Calculations on the nickel monosilicide/silicon(001) interface, with interfacial Ge with r2SCAN yield an interfacial energy γ of 1.37 J m-2. Calculations on the lanthanum/zinc sulfide (110) interface with r2SCAN yield an interfacial energy γ of -4.86 J m-2. Calculations on the iridium/indium phosphide (110) interface with r2SCAN yield an interfacial energy γ of 0.787 J m-2. Calculations on Ru2Si on ZnS(110) with r2SCAN yield an interfacial energy γ of 1.49 J m-2. Calculations on the zirconium nitride/aluminum antimonide (110) interface with r2SCAN yield an interfacial energy γ of 1.40 J m-2. Calculations on the terbium/SiGe(110) interface with r2SCAN yield an interfacial energy γ of -2.44 J m-2. Calculations on the Ru₂Si/silicon(111) interface with r2SCAN yield an interfacial energy γ of 0.329 J m-2. With r2SCAN, we obtain for Ni2Si on CdS(10-10) an interfacial energy γ of 1.73 J m-2. With r2SCAN, we obtain for the molybdenum disilicide/boron arsenide (001) interface an interfacial energy γ of 1.42 J m-2. With r2SCAN, we obtain for the zirconium disilicide/Ga₂AsP(001) interface an interfacial energy γ of -0.298 J m-2. With r2SCAN, we obtain for WSi2 on Si(111) an interfacial energy γ of 1.73 J m-2. With r2SCAN, we obtain for the zirconium/cadmium sulfide (0001) interface an interfacial energy γ of -1.98 J m-2.